DFT results

According to PET-OMat-S (machine-learned potential), chalcopyrite ZnSiP2 ((110)-plane biaxial strain: -1.6%) has an average volume per atom of 18.9 Å3/atom.
According to PBEsol+SOC, monoclinic Zr4MnPdP2 (Pm, #6) has a near-Fermi-level density of states (DOS, window half-width ≈ 0.2 eV) of 0.737 states/eV per atom, a highest spin magnetic moment among all atomic sites of 2.231 μB and a magnitude of the largest atomic orbital magnetic moment of 0.011 μB.
According to rev-vdW-DF2, trigonal ordered Hf0.75Zr0.25Se1.75Te0.25 (P3m1, #156) has a near-Fermi-level density of states (DOS, window half-width ≈ 0.4 eV) of 0.187 states/eV per atom.
According to r2SCAN, rhombohedral SiCl3 (R-3, #148) (at 1 gigapascals) has a computed direct gap E_g,dir of 5.753 eV.
At the HSE06 level, tetragonal GdPt3Ge (P4mm, #99) (keeping the ScPt3Ge lattice) shows a net magnetic moment μ of 1.44 μB per atom.
According to HSE06+D3(BJ), triclinic C15H15N3O2 (P-1, #2) (at 4 gigapascals) has a computed direct gap E_g,dir of 1.879 eV and a directionally averaged hole effective mass (harmonic mean) of 1.993 m0.
At the PET-OMat-S (machine-learned potential) level, trigonal RhCu3Al6 (P3m1, #156) shows a wavenumber of the lowest-lying optical phonon at the Brillouin zone centre (negative if imaginary) of 79.99 cm⁻¹.
At the PET-OMat-S (machine-learned potential) level, tetragonal Co3Ni2Si5 (P4/mmm, #123) shows an E_f of -0.36 eV atom⁻¹.